| formula | symmetry | system | method | remark | result |
|---|---|---|---|---|---|
| VPdNi2Ge2 | P4mm, tetragonal | pressurized to 10 GPa | r2SCAN+SOC | - | N(E) within ~0.2 eV of EF 0.807 states/eV per atom |
| Lu5N4 | R-3m | on the lattice of Sc5N4 | rVV10 | - | N(E) within ~0.2 eV of EF 0.281 states/eV per atom |
| TiIrZnCu | F-43m, cubic | - | rMS-RPBEl | - | N(E) within ~0.2 eV of EF 0.825 states/eV per atom; mean Fermi velocity ⟨vF⟩ 3.637 10⁵ m/s |
| Sc2HfIr2 | P-3m1 | - | v2-sregTM | - | N(E) within ~0.2 eV of EF 0.590 states/eV per atom |
| Nb3Se2Te4 | P3m1 | at 2 GPa | BEEF-vdW | - | N(E) within ~0.2 eV of EF 1.086 states/eV per atom |
| CoNi3Cu2Sn2 | Fmmm, orthorhombic | pressurized to 3 GPa | WC | - | N(E) within ~0.2 eV of EF 0.446 states/eV per atom |
| SnCSi | Imm2, orthorhombic | (001) plane strained biaxially by +1.2% | TM | - | N(E) within ~0.2 eV of EF 0.188 states/eV per atom |
| CaLaCu2As2 | P-3m1 | on the lattice of CaLaPd2As2 | HSE06 | - | N(E) within ~0.2 eV of EF 0.270 states/eV per atom |
| MgHfZn | P4/nmm | - | r2SCAN+SOC | - | N(E) within ~0.2 eV of EF 0.522 states/eV per atom |
| Au2CrO2 | P-3m1 | +1% biaxial strain in the (0001) plane | r2SCAN+rVV10 | doubtful | N(E) within ~0.2 eV of EF 0.355 states/eV per atom |
| VCuZn6 | P4/mmm, tetragonal | - | HISS | - | N(E) within ~0.2 eV of EF 0.297 states/eV per atom |
| CdSn2As2 | R-3m, rhombohedral | under +4.5% shear between [11-20] and [1-100] | TM | - | N(E) within ~0.2 eV of EF 0.288 states/eV per atom |
| CaSc2Te3 | P-3m1 | - | vdW-DF-C09 | - | N(E) within ~0.2 eV of EF 0.451 states/eV per atom |
| HfRh | Pmma | - | r2SCAN | - | N(E) within ~0.2 eV of EF 0.735 states/eV per atom; mean Fermi velocity ⟨vF⟩ 4.972 10⁵ m/s; isotropically averaged Drude plasma energy 5.780 eV; ρ0λ averaged over transport directions 8.461 10⁻¹⁶ Ω m² |
| Ti6PdAu | Pm-3, cubic | - | r2SCAN | - | N(E) within ~0.2 eV of EF 1.128 states/eV per atom; Hill-averaged shear modulus GH 57.04 GPa; Young's modulus E in the Hill approximation 151.7 GPa; C11 245.4 GPa; C12 99.41 GPa; C44 48.32 GPa |
| In2Al2PSb3 | R3m, rhombohedral | (0001) plane strained biaxially by -2% | PBEsol | - | N(E) within ~0.2 eV of EF 0.068 states/eV per atom; total energy per atom referenced to zero strain 7.858 meV per atom; direction-averaged in-plane stress σip (positive for tension) -2.188 GPa |